At the LAK ΔSCF on r2SCAN geometries level, a Ga atom (with a share of the trapped electrons; neighbours O at 1.90, 1.95 and 2.03 Å; nearest metal Zn at 2.57 Å; 1.79 Å from the defect) at an O vacancy holding one H (charge -1; as H on metal; the missing O was bonded to 2 Ga and 1 Zn; nearest metals Zn at 1.6 Å, Ga at 1.8 Å, Ga at 1.9 Å, Zn at 3.2 Å and In at 3.3 Å) in amorphous InGaZnO4 (remark: not checked against measurements; a learned potential made the glass; it may ionize in a larger cell; metals trap two of the electrons, and in HSE06 such forms are almost never as stable as charge +1; without the cell's charged background, about 0.2 eV higher per unit of positive charge) shows a ΔEB(Ga 2p) with respect to the pristine-film Ga average of -0.58 eV.